r²SCAN predicts that Rb3MoO3F3 [R3] has a ΔE_hull of 0.0 meV/atom, an E_coh of 4.56 eV/atom and a D_calc of 4.00 g/cm³.